Calculated properties

MACE-MPA-0 (machine-learned potential) predicts that Co7Ge3 (No. 12) has a Voigt–Reuss–Hill shear modulus of 62.16 GPa, an aggregate Young's modulus Y (VRH) of 168.9 GPa, a ν_VRH of 0.358, a polycrystalline P-wave velocity of 5.572 km s⁻¹, a transverse elastic wave velocity in the polycrystal of 2.618 km s⁻¹ and an elastic Debye temperature θ_D of 388.2 K.

r2SCAN0 predicts that a neutral V_Ge center in Li2SnGeS4 (No. 8) (supercell size: 32 atoms) has a theoretical widest band gap in the vicinity of the Fermi level of 2.228 eV and a theoretical highest occupied to lowest unoccupied eigenvalue gap of 2.228 eV.

r²SCAN gives a Sb_Sc center in ScTaN2 (No. 194) (1/8 substitution) (remark: doubtful: it includes the strain energy of another functional's geometry) a substitutional energy of 8.46 eV.

r2SCAN+D3(BJ) predicts that a 2D form of AgHS (No. 39) (4 monolayers) has an average electron effective mass of 0.68 m0.

HSEsol predicts that FePdTe4 (No. 10) has a magnetic moment of 0.19 Bohr magnetons per atom.

EV93 gives the (110) facet of PtAgCu2 (No. 123) (5.9 Å thick film) a workfunction of 4.22 eV.

LDA predicts that VMoGe4 (No. 67) has a formation energy of -0.18 eV atom⁻¹.

HSE06 gives a C_S center in TiS2 (No. 141) (1/16 substitution) a theoretical highest occupied to lowest unoccupied eigenvalue gap of 0.000 eV.

PBEsol gives Zr2Ti3VN8 (No. 8) a density of states within about 0.4 eV of the Fermi energy of 0.136 states/eV per atom.

rVV10 predicts that a sheet of In2SSe2 (C2/m) (1 layer) has a direction-averaged hole mass m_h (harmonic mean) of 0.352 m0.

BEEF-vdW predicts that MgScRhZn (No. 216) has a theoretical band gap E_g of 0.00 eV.

N12 gives SrCaGe2N2 (No. 11) a density of states within about 0.4 eV of the Fermi energy of 0.186 states/eV per atom.

HSE06+D3(BJ) gives a 2D form of IrNi3Se8 (No. 164) (1 monolayer) a density of states within about 0.2 eV of the Fermi energy of 0.365 states/eV per atom.

MACE-MPA-0 (machine-learned potential) predicts that PdFeCu3Ni2 (No. 1) has a B_0 of 159 GPa.

r²SCAN predicts that Sc3Ga4AlAs8 (No. 6) has a formation energy of -0.65 eV atom⁻¹.

PBEsol gives the (10-10) surface of Sc6PtTe2 (P-62m) (13.4 Å film) a theoretical band gap E_g of 0.00 eV.

r2SCAN+SOC predicts that NbWMo3 (No. 107) has a theoretical band gap E_g of 0.00 eV.

r²SCAN gives a neutral P vacancy (site 3 of 4) in InAl5P4As2 (Pm) (24-atom cell) an avg. 1NN radial relaxation around the defect (+ outward, − inward) of -0.160 Å and a largest atomic shift in the host crystal of 0.422 Å.

r2SCAN+SOC predicts that the (010) facet of Mg2Cd3Se2Te3 (No. 8) (8.9 Å thick film) (remark: doubtful: it includes the strain energy of another functional's geometry) has a surface formation energy of 0.34 J/m².

PBEsol gives the (101) facet of UBiTe (No. 129) (7.8 Å thick film) a magnetic moment of 0.92 Bohr magnetons per atom.

vdW-DF gives CaCu12 (No. 12) a density of states within about 0.4 eV of the Fermi energy of 0.300 states/eV per atom.

r²SCAN predicts that the (110) facet of Ni5Ga4Al (No. 123) (8.2 Å thick film) has a mean nearest-neighbour distance of 2.432 Å, a slab thickness d between the centres of the outermost atoms of 6.450 Å and a separation of the closest pair of atoms of 2.372 Å.

PBEsol predicts that a (11-20) film of LaScP2 (about 12 Å thick (on the ordered crystal's own axes), with Lu for the outermost La) has a workfunction of 4.10 eV.

HSE06 predicts that a Ti_Mo center (site 1 of 5) in TaWMo5 (No. 107) (1/25 substitution) has a substitutional energy of 0.29 eV.

r2SCAN+SOC predicts that Ge substituting for P (next to 4 Ga) in InGa3P4 (Amm2) (1 in 16) (remark: doubtful: it includes the strain energy of another functional's geometry) has a substitutional energy of 1.55 eV.

HSE06 predicts that the (100) facet of Hf2CuIn (No. 139) (8.8 Å thick film) has a density of states within about 0.2 eV of the Fermi energy of 0.612 states/eV per atom.

r²SCAN predicts that CdPtSi (No. 62) has a formation energy of -0.40 eV atom⁻¹.

HSE06 gives a Cd_Ga center (site 1 of 4) in InGa4NAs4 (No. 160) (1/16 substitution) (remark: doubtful) a net spin magnetic moment per cell of 0.250 Bohr magnetons and a highest spin moment of any atom of 0.018 Bohr magnetons.

r2SCAN+D3(BJ) gives Au2In3 (P63/mmc) (remark: doubtful: it includes the strain energy of another functional's geometry) a formation energy of -0.28 eV atom⁻¹.

vdW-DF2 gives the (100) facet of Ti2IrO5 (No. 12) (9.6 Å thick film) (remark: doubtful: it includes the strain energy of another functional's geometry) a surface formation energy of 0.51 J/m².

HSE12s predicts that the (100) facet of RhAg8 (No. 139) (8.5 Å thick film) has a theoretical band gap E_g of 0.00 eV.

LDA+SOC predicts that Sc3CoIn2 (No. 123) has a density of states within about 0.2 eV of the Fermi energy of 0.698 states/eV per atom, a highest spin moment of any atom of 0.414 Bohr magnetons and a magnitude of the largest atomic orbital magnetic moment of 0.023 Bohr magnetons.